First-principles data

orthorhombic PtNiCoSi6 [Imm2] | DFT-PBE (remark: doubtful: it includes the strain energy of another functional's geometry) | alloy formation enthalpy from the Immm parent compounds CoNi2Si6 and CoPt2Si6 11.45 meV/atom
orthorhombic GaInTeSe [Ima2] | PET-OMAD-S (machine-learned potential) | E_f -0.36 eV/atom
chalcopyrite GaCuSe2 (110) [I-42d], film thickness 5.9 Å | DFT-PBE (remark: doubtful: it includes the strain energy of another functional's geometry) | E_surf 0.29 J/m^2
YNbPd [I4mm] | PET-OMat-S (machine-learned potential) | mean atomic volume 20.9 Å³ per atom
CrB-type ScSi (001) [Cmcm], film thickness 12.7 Å | optB88-vdW | DOS within ~0.2 eV of EF 0.653 states/eV per atom
alpha-MoSi2 [I4/mmm], (001) surface, 3.9 Å film | DFT-PBEsol | DOS within ~0.2 eV of EF 1.258 states/eV per atom
tetragonal NiCo4Fe5 (110) [P4/mmm], film thickness 4.0 Å | DFT-r2SCAN | DOS within ~0.2 eV of EF 0.646 states/eV per atom | spin polarization ratio near the Fermi energy -50.13 % | largest local magnetic moment (spin contribution) 3.114 Bohr magnetons
L12 AuAg3 (111) [Pm-3m], film thickness 7.0 Å | DFT-PBEsol | mean distance to the closest neighbouring atom 2.858 Å | slab thickness between the outermost nuclei 4.677 Å | shortest interatomic contact 2.851 Å